## ScSiO in P4/nmm
r²SCAN results
volumetric mass density: 3.30 g/cm³
E_compound − E_competing phases: 138 meV per atom
E_coh per atom: 6.04 eV/atom
DOS(EF): 0.17 per eV per atom